Calculated properties

DFT-r2SCAN run on YScCu4 (F-43m) finished: heat of formation = -0.17 eV/atom
DFT-r2SCAN run on Y2Pd4Ga3Al (P-4m2) finished: heat of formation = -0.86 eV/atom
r2SCAN+rVV10 run on TlBS2 (R-3c) finished: heat of formation = -0.53 eV/atom
DFT-r2SCAN run on La2Ag (I4/mmm) finished: heat of formation = -0.18 eV/atom
r2SCAN+rVV10 run on YIn4I7 (C2/m) finished: heat of formation = -0.82 eV/atom
r2SCAN+rVV10 run on CsCdIrBr6 (P312) finished: heat of formation = -0.94 eV/atom
DFT-r2SCAN run on LaMg11Pd (C2/m) finished: heat of formation = -0.18 eV/atom
DFT-r2SCAN run on YScAg2Ge2 (P3m1) finished: heat of formation = -0.60 eV/atom
DFT-r2SCAN run on NaLiLa2Ti4O12 (P1) finished: heat of formation = -3.32 eV/atom
DFT-r2SCAN run on Zr3Ga4 (Cmcm) finished: heat of formation = -0.65 eV/atom
DFT-r2SCAN run on HfCr2Al5 (I4/mmm) finished: heat of formation = -0.28 eV/atom
DFT-r2SCAN run on Zr5Co2Ge (I4/mcm) finished: heat of formation = -0.34 eV/atom
DFT-r2SCAN run on Ba2CaCrO6 (Fm-3m) finished: heat of formation = -2.65 eV/atom
r2SCAN+rVV10 run on C13H10N2O3 (P-1) finished: heat of formation = -0.11 eV/atom
DFT-r2SCAN run on Tb3Au3Ga8 (Immm) finished: heat of formation = -0.62 eV/atom
DFT-r2SCAN run on Ti2Au2C (R-3m) finished: heat of formation = -0.62 eV/atom
DFT-r2SCAN run on La2Pd4Sn3Sb (P-4m2) finished: heat of formation = -0.87 eV/atom
DFT-r2SCAN run on Cr2RhB2 (Immm) finished: heat of formation = -0.26 eV/atom
r2SCAN+rVV10 run on UTeBr (Pmmn) finished: heat of formation = -1.30 eV/atom
DFT-r2SCAN run on Co2Sn3Te3 (R-3) finished: heat of formation = -0.21 eV/atom
DFT-r2SCAN run on Na6PdF12 (P-1) finished: heat of formation = -2.29 eV/atom
DFT-r2SCAN run on CaNi4Sn (F-43m) finished: heat of formation = -0.15 eV/atom
DFT-r2SCAN run on InGa5 (P4/mmm) finished: heat of formation = 0.14 eV/atom
DFT-r2SCAN run on Pt8Al2Sb (C2/m) finished: heat of formation = -0.53 eV/atom
DFT-r2SCAN run on Sc2ZrAl3 (Imma) finished: heat of formation = -0.47 eV/atom
r2SCAN+rVV10 run on Y4AgBiS8 (R3m) finished: heat of formation = -1.77 eV/atom
DFT-r2SCAN run on La6ReO12 (R-3) finished: heat of formation = -3.34 eV/atom
DFT-r2SCAN run on Fe2Pt (C2/m) finished: heat of formation = -0.21 eV/atom
DFT-r2SCAN run on MnFeSi2 (P21) finished: heat of formation = -0.29 eV/atom
r2SCAN+rVV10 run on Ag5ICl8 (I-4m2) finished: heat of formation = -0.51 eV/atom
r2SCAN+rVV10 run on K4AsH (C2/c) finished: heat of formation = -0.35 eV/atom
r2SCAN+U run on CuCd2V2O8 (P-1) finished: heat of formation = -1.87 eV/atom